Q: What does HSE12 give for the trigonal MgScIr2Ga2 (11-20) surface (P-3m1, #164) (t_film = 8.7 Å)?
A: The electron work function is 4.38 eV.

Q: What does HSE06 give for tetragonal Mg3Cd3La8Ge2 (I4/mmm, #139) (remark: doubtful: it includes the strain energy of another functional's geometry)?
A: The mixing energy relative to Mg3La4Ge and Cd3La4Ge in the P4/mmm structure is 3.074 meV per atom.

Q: What does PBEsol give for rhombohedral ordered Hf0.5Ti0.5N (R-3m, #166)?
A: The electronic DOS in a window of about ±0.4 eV centered on the Fermi energy is 0.394 states/eV per atom.

Q: What does LDA give for the (11-20) surface of UPt (R-3m) (4.3 Å film)?
A: The electronic DOS in a window of about ±0.2 eV centered on the Fermi energy is 2.483 states/eV per atom, the spin polarization near EF is 39.77 % and the maximum spin magnetic moment on a single atom is 1.729 μB.

Q: What does PBEsol give for the Zn_Al defect in orthorhombic GaAl2BP4 (Amm2, #38) (site fraction 1/8)?
A: The energy of substitution is 1.10 eV.

Task: estimate the HSE06 result for triclinic In2Ga5Sb7 (P1, #1).
Answer: computed widest DOS gap near the Fermi level EF 0.526 eV and computed energy gap between occupied and unoccupied states 0.526 eV

Q: What does PET-MAD-S 1.6 (machine-learned potential) give for the H_i (q = 0) defect in cubic ZnGaBi (F-43m, #216) (24-site supercell, all Δμ = 0 relative to the elemental phases)?
A: The formation energy is 0.50 eV.

Q: What does PET-MAD-S 1.6 (machine-learned potential) give for the V_Sc (q = 0) defect (site 3 of 3) in monoclinic YSc3Al4N8 (Cm, #8) (64-site supercell, all Δμ = 0 relative to the elemental phases)?
A: The formation energy is 8.65 eV.